crystal & symmetry & method & remark & result \\
\hline
Sc$_{2}$HfZr$_{3}$N$_{6}$ & C2/m & r2SCAN & - & avg. Bader vol. (Sc) 8.8 Å³; avg. Bader vol. (Hf) 10.9 Å³; avg. Bader vol. (Zr) 11.4 Å³; avg. Bader vol. (N) 13.0 Å³ \\
Rb$_{2}$NaIrH$_{6}$ & Fm$\bar{3}$m & HSE06 & - & theoretical energy band gap 3.6 eV \\
BaP$_{8}$ & P$\bar{1}$ & r2SCAN & - & electron density-of-states effective mass 1.2 m0; effective conduction band density of states (300 K) 3.2e+19 per cm³; energy distance from the lowest conduction band to the next 0.17 eV; effective mass of a hole (m*$_{h}$) 0.89 m0; effective hole mass for density of states calculations 1.6 m0; effective valence band density of states (300 K) 5.1e+19 per cm³ \\
ZnFe(O$_{2}$)F$_{5}$ & Imma & r2SCAN+U shifted to the HSE06 gap & - & refractive index n$_{a}$ at 589 nm 1.49; refractive index n$_{b}$ at 589 nm 1.52; refractive index n in the crystallographic c direction at λ = 589 nm 1.53 \\
C$_{10}$H$_{8}$F$_{3}$NO & P$\bar{1}$ & r2SCAN+rVV10 & - & stiffness coefficient c$_{11}$ 20.4 GPa; stiffness coefficient c$_{12}$ 9.8 GPa; stiffness coefficient c$_{13}$ 11.0 GPa; stiffness coefficient c$_{22}$ 14.6 GPa; stiffness coefficient c$_{23}$ 4.4 GPa; stiffness coefficient c$_{33}$ 30.5 GPa \\
YNi$_{2}$Ge & Pnma & r2SCAN & - & number of 4d electrons per yttrium atom in filled states 2.2; mean energy of the filled yttrium 4d states measured from the Fermi level -2.65 eV; number of 3d electrons per nickel atom in filled states 8.9; mean energy of the filled nickel 3d states measured from the Fermi level -1.97 eV; number of 4s electrons per germanium atom in filled states 1.4; mean energy of the filled germanium 4s states measured from the Fermi level -9.62 eV \\
Cs3ScBi2 & Ibam & r2SCAN+rVV10 & - & avg. Bader vol. (Cs) 44.4 Å³; avg. Bader vol. (Sc) 15.1 Å³; avg. Bader vol. (Bi) 66.1 Å³ \\
KAcTeSe & R3m & r2SCAN+rVV10 & - & avg. Bader vol. (K) 22.6 Å³; avg. Bader vol. (Ac) 27.0 Å³; avg. Bader vol. (Te) 54.0 Å³; avg. Bader vol. (Se) 45.3 Å³ \\
Ba$_{8}$CaB$_{6}$N$_{12}$ & Pm$\bar{3}$m & r2SCAN & - & electron density-of-states effective mass 0.68 m0; effective conduction band density of states (300 K) 1.4e+19 per cm³; energy distance from the lowest conduction band to the next 0.00 eV; effective mass of a hole (m*$_{h}$) 1.3 m0; effective hole mass for density of states calculations 3.5 m0; effective valence band density of states (300 K) 1.6e+20 per cm³ \\
Sr$_{5}$Ca$_{3}$Mn$_{7}$TiO$_{24}$ & Cm & HSE06 & - & theoretical energy band gap 2.0 eV \\
CaRhAsF & P4/nmm & r2SCAN & - & nearest-neighbour Ca–F distance 2.36 Å; nearest-neighbour Rh–As distance 2.44 Å \\
Sc$_{5}$SbS$_{4}$ & Immm & r2SCAN & - & number of 3d electrons per scandium atom in filled states 1.9; mean energy of the filled scandium 3d states measured from the Fermi level -3.40 eV; number of 5s electrons per antimony atom in filled states 1.5; mean energy of the filled antimony 5s states measured from the Fermi level -10.40 eV; number of 5p electrons per antimony atom in filled states 4.0; mean energy of the filled antimony 5p states measured from the Fermi level -3.28 eV \\
PtI$_{3}$ (platinum triiodide) & C2/c & r2SCAN+rVV10 shifted to the HSE06 gap & - & 589 nm refractive index for polarization 22° off the c-axis 3.61; refractive index n$_{b}$ at 589 nm 4.04; n(589 nm) at 33° from the a axis 3.74 \\
Ba2NdPaO6 & Fm-3m & HSE06 & 4f levels left out & theoretical energy band gap 5.2 eV \\
Sr$_{3}$Zn$_{2}$Ga & P4/mmm & r2SCAN & - & shear elastic modulus 21.5 GPa; E 52.1 GPa; Poisson's ratio 0.21; theoretical density 4.38 g/cm^3; inverse volume compressibility 30.0 GPa; A^U 0.26 \\
CsNpBr$_{4}$ & Cmcm & r2SCAN+rVV10 shifted to the HSE06 gap & - & long-wavelength index of refraction 1.75; electronic part of the relative permittivity (ε$_{el}$) 3.07; refractive index at a wavelength of 589 nm 1.78; optical birefringence (λ → ∞) 0.026; birefringence Δn at 589 nm 0.032; Abbe number (ν$_{d}$) 32 \\